Computed values

Compound  Symmetry  Case  observed  Theory  Remark  Result
Ru3RhAl4  I4/mmm  (100) slab, d_slab = 8.4 Å  -  DFT-HSE06  -  DOS near E_F (about ±0.2 eV) 0.333 states/eV per atom
Ti6SnSb2  P-62m  (10-10) slab, d_slab = 18.6 Å  -  r2SCAN+SOC  -  DOS near E_F (about ±0.2 eV) 0.862 states/eV per atom
Hf2Au3  P4/nmm  (001) slab, d_slab = 14.9 Å  -  DFT-HSE06  doubtful: it includes the strain energy of another functional's geometry  surface energy 2.97 J/m^2
Ta4C2SbAs  P-6m2  (11-20) slab, d_slab = 6.6 Å  -  DFT-HSE06  -  theoretical bandgap 0.00 eV
Sn2TeS6  P-31m  2D slab, N = 4 layers  -  HSE06+D3  -  cleavage energy 0.22 J/m^2
ordered BiI2.5Br0.5  P1  -  -  rVV10  -  enthalpy of formation -0.86 eV per atom
Mg2Ir2Si  P4/mbm  neutral missing Mg atom (v(Mg)), 40-atom simulation cell, with respect to the elemental phases  -  DFT-PBEsol  -  formation energy E_f 1.69 eV
MgPb4S5  C2/m  Sb at the Pb position (Sb(Pb)) (site 1 of 2), 1 out of 12  -  r2SCAN+rVV10  -  substitution energy E_sub 1.73 eV
SrIn5  Cmmm  (100) slab, d_slab = 9.4 Å  -  DFT-PBEsol  -  surface energy 0.58 J/m^2
InGa4AlP6  C2  Hg at the Ga position (Hg(Ga)) (site 1 of 4), 1 out of 12  -  DFT-r2SCAN  -  theoretical largest eigenvalue gap in the neighborhood of the Fermi level 1.520 eV; theoretical gap between the highest occupied and lowest unoccupied levels 0.000 eV
ScTi2N2  Immm  (010) slab, d_slab = 6.2 Å  -  DFT-HSE06  -  workfunction 3.00 eV
Rb2KNbO4  I-42m  neutral H interstitial defect (H(i)), 32-atom simulation cell  -  HLE17  -  largest single-site spin moment (m_max) 0.150 Bohr magnetons
ScHfTi2Sb2  I4mm  Ta substituting for Ti, 1 in 10  -  DFT (LDA)  -  DOS near E_F (about ±0.4 eV) 0.826 states/eV per atom
alpha-gallium(III) oxide  -  Cu at the Ga position (Cu(Ga)), 1 out of 16  -  DFT-r2SCAN  -  net spin magnetization integrated over the cell 2 Bohr magnetons; largest single-site spin moment (m_max) 1.026 Bohr magnetons
1T-hafnium ditelluride  -  -  -  PET-OMat-S (machine-learned potential)  doubtful: it includes the strain energy of another functional's geometry  enthalpy of formation -0.82 eV per atom
magnesium tungstate (MgWO4)  I4_1/a  -  MgWO4 (P2/c): formation enthalpy = -345.2 kcal/mol (298 K)  WC  doubtful: it includes the strain energy of another functional's geometry  enthalpy of formation -2.38 eV per atom
TiTaNb3C4  Cm  -  -  DFT-r2SCAN  -  volume 12.2 Å^3/atom
Ti3Rh2NiGaAl2  Amm2  neutral missing Ti atom (v(Ti)) (site 2 of 2), 27-atom simulation cell, with respect to the elemental phases  -  DFT-HSE06  doubtful: it includes the strain energy of another functional's geometry  formation energy E_f 3.63 eV
MgLaSn  P6_3/mmc  Ag at the Mg position (Ag(Mg)), 1 out of 12  -  SevenNet-0 (machine-learned potential)  -  substitution energy E_sub -0.30 eV
KBaSb  P63/mmc  (11-20) surface, 8.9 Å film  -  DFT-PBEsol  -  surface energy 0.46 J/m^2
Rh2Pd7  P-31m  (10-10) surface, 12.3 Å film  -  PET-MAD-S 1.6 (machine-learned potential)  -  surface energy 2.06 J/m^2
RuB  Immm  -  -  DFT-HSE06  -  DOS near E_F (about ±0.4 eV) 0.233 states/eV per atom
Mo3MnAl2C2  P3m1  -  -  HISS  -  DOS near E_F (about ±0.2 eV) 0.300 states/eV per atom; spin polarization ratio near the Fermi energy 20.45 %; largest single-site spin moment (m_max) 3.121 Bohr magnetons
SrSn2As2  R-3m  (11-20) slab, d_slab = 6.3 Å  -  HISS+SOC  doubtful: it includes the strain energy of another functional's geometry  surface energy 0.50 J/m^2
ZrTiNb2N4  P3m1  P at the N position (P(N)) (next to 3 Nb and 3 Ti), 1 out of 16  -  vdW-DF3-opt1  -  DOS near E_F (about ±0.4 eV) 0.353 states/eV per atom
MgZn6Te7  R3m  Ga at the Zn position (Ga(Zn)) (site 5 of 6), 1 out of 18  -  DFT-r2SCAN  -  unit cell dimension a 4.371 Å; lattice constant c 75.05 Å; average distance from the dopant site to its 4 nearest neighbors 2.771 Å; ΔV_atom/V_atom 1.010 %
ZrRuRhGa  F-43m  (110) surface, 4.4 Å film  -  DFT-PBEsol  -  surface energy 2.02 J/m^2
YNi2Ge  -  film with its surfaces parallel to the (10-10) planes, approximately 10 Å thick, indexed in the ordered unit cell, with Pt on the outermost Ni sites  -  DFT-r2SCAN  -  workfunction 3.66 eV
Nb4W3Mo4  -  film with its surfaces parallel to the (110) planes, approximately 9 Å thick, indexed in the ordered unit cell, with Co on the outermost W sites  -  DFT-HSE06  doubtful  workfunction 4.03 eV
GaSbS2  R-3m  -  -  DFT-r2SCAN  -  unit cell dimension a 3.970 Å; lattice constant c 19.52 Å; crystallographic density D_x 4.780 g/cm3; mean NN distance 2.800 Å; avg. distance from Sb to its 6 NNs 2.789 Å
SrCuSn2  -  film with its surfaces parallel to the (001) planes, thickness t ≈ 9 Å  -  DFT-r2SCAN  -  DOS near E_F (about ±0.2 eV) 0.418 states/eV per atom
VFe4Al3  P4/mmm  Cu at the Fe position (Cu(Fe)) (14-fold site), 1 out of 16  -  DFT-PBEsol  -  unit cell dimension a 2.842 Å; lattice constant c 11.37 Å; average distance from the dopant site to its 14 nearest neighbors 2.643 Å; ΔV_atom/V_atom 0.591 %